DFT results

1. SnPtTe4 (P3m1): PBE+rVV10L average DOS within approximately ±0.2 eV of the Fermi level 0.442 states/eV per atom
2. TaNbC₂ (P4/mmm): DFT-PBE average DOS within approximately ±0.2 eV of the Fermi level 0.331 states/eV per atom, Fermi-surface average of v_F 8.744 10⁵ m/s
3. hexagonal iron germanide (P6/mmm): DFT-PBEsol net spin moment 0.64 μB/atom [experiment: FeGe (B20, P213): saturation moment per atom 0.5 μB (bulk, field-saturated helimagnet)]
4. EuAl₂Si₂ (P3̄m1), +0.5% [0001] uniaxial strain: WC largest local spin magnetic moment μ_spin 6.674 μ_B
5. bcc iron (Im3̄m): CHGNet 0.3.0 (machine-learned potential) bulk modulus B 109 GPa [experiment: bulk modulus 168 GPa (α, 300 K)]
6. AuSb₃ (P4/mmm): DFT-PBEsol formation enthalpy 0.08 eV/atom
7. MgCd₂Zn₃O₆ (P3m1), (0001)-plane biaxial strain: +2%: MACE-MPA-0 (machine-learned potential) elastic strain energy 5.061 meV per atom, mean in-plane normal stress in the tension-positive convention 2.874 GPa
8. Al2Se3 (R3), +0.75% biaxial strain in the (0001) plane: DFT-r2SCAN calculated direct gap E_g,dir 1.613 eV [experiment: unstrained Al2Se3 (defect wurtzite, P63mc): band gap 3.1 eV (300 K)]
9. Bi3SbSe6 (R-3m): GFN1-xTB (tight binding) (remark: without LO-TO splitting) ω_max(Γ) 216 cm^-1
10. TiPdSi2 (Pmn21), -3% biaxial strain in the (001) plane: DFT-PBE first-shell Ti bond distance (max.) 3.380 angstrom, strain perpendicular to the (001) plane 2.904 %
11. InGaAlSb₃ (P3m1): DFT-PBEsol formation enthalpy -0.08 eV/atom
12. Hf₃Se₅Te, sheet, in-plane strain: -1.2%, biaxial: DFT-PBE CBM depth below vacuum 4.91 eV
13. BiSb₃Se₃Te₃, sheet: HSE06@PBE (remark: doubtful) CBM depth below vacuum 4.06 eV
14. Ca₂CuFeO₄ (P4/mmm): rigid-ion Morse (force field) (remark: doubtful: it relaxed to a cell whose proportions differ from the given one's by over 8%) second-order elastic constant C44 27.08 GPa
15. AgCrP2Se6, sheet: DFT (LDA) CBM depth below vacuum 4.60 eV
16. MoGaAs (I4mm), +0.8% biaxial strain in the (110) plane: PET-OMAD-S (machine-learned potential) cell volume per atom 15.1 Å3/atom
17. GaAl2P3 (P3m1): GW (G0W0@PBE) calculated VBM–CBM gap 2.25 eV
18. GeSi₃O₈ (Immm), (010)-plane biaxial strain: -1.5%: DFT-PBEsol calculated VBM–CBM gap 4.27 eV
19. ZrNbSi₂ (Pmmm): DFT-PBE calculated VBM–CBM gap 0.00 eV
20. Pt₃Hg (Pm3̄m), (111)-plane biaxial strain: +1.6%: DFT-r2SCAN (remark: without LO-TO splitting) ω_max(Γ) 170 cm^-1
21. TaRu₃ (P6₃/mmc): SCAN (remark: doubtful: it includes the strain energy of another functional's geometry) formation enthalpy -0.18 eV/atom
22. In₅PAs₄ (I4̄m2), +3% [110] uniaxial strain: GFN1-xTB (tight binding) elastic strain energy 2.389 meV per atom, uniaxial tensile stress (negative in compression) 0.969 GPa
23. beta-quartz silica, (0001)-plane biaxial strain: -2.4%: DFT-PBEsol electron effective mass m* 0.53 m0 [experiment: SiO2 (amorphous): electron mass 0.5 m_e (film, tunnelling effective mass, thermally grown thin oxide, Fowler-Nordheim tunnelling)]
24. calcium titanate (CaTiO₃) (R3̄): DFT-PBE mass density 3.631 g/cc, avg. NN distance r_NN 1.972 angstrom, length of lattice vector a 5.331 angstrom, c-axis length 15.16 angstrom, average distance from the Ca site to its 6 nearest neighbors 2.370 angstrom [experiment: CaTiO3 (Pnma): density 4.1 g/cm³ (293 K)]